First-principles data

antiperovskite Sr3SnO ([110]–[001] shear strain: +1.5%) was studied in SOGGA11-X, where its calculated direct band gap equals 1.452 eV, its energy relative to the unstrained structure equals 0.848 meV/atom and its shear stress σs equals 0.665 GPa.
C4H4TlI3N2 (P-1, triclinic) (under 2 GPa) was studied in HSEsol, where its calculated direct band gap equals 2.483 eV.